Calculated properties

Q: What does DFT-r2SCAN give for the lithium ruthenium oxide LiRuO$_4$ (space group Cmcm)?
A: The mean atomic spin moment of ruthenium including its induced spin density is 0.99 Bohr magnetons.

Q: What does r2SCAN+rVV10 give for Fr$_3$H$_2$F (space group Immm)?
A: The m$_e$* along a is 0.45 m_0, the electron effective mass along the b axis is 0.57 m_0 and the electron effective mass along [001] is 1.6 m_0.

Q: What does r2SCAN+rVV10 give for the calcium yttrium magnesium telluride Ca$_3$Y$_3$MgTe$_8$ (space group R$\bar{3}$m)?
A: The DOS at the Fermi level is 0.23 per eV per atom.

Task: estimate the r2SCAN shifted to the HSE06 gap result for CrAsSe (space group Pca2$_1$).
Answer: long-wavelength refractive index 3.64, ε$_∞$ 13.2, refractive index at 589 nm 4.87, long-wavelength birefringence 0.005, birefringence Δn at 589 nm 0.216 and optical absorption edge at 1 μm⁻¹ (direct transitions only) 1.92 eV